r2SCAN+U gives Fe2RhO6 in P42/mnm a minimum rhodium–oxygen bond distance d_min of 1.90 angstrom and a minimum iron–oxygen bond distance d_min of 1.93 angstrom.
r2SCAN predicts that cubic Tb-Cd compound TbCd in Pm3̄m has a minimum terbium–cadmium bond distance d_min of 3.24 angstrom.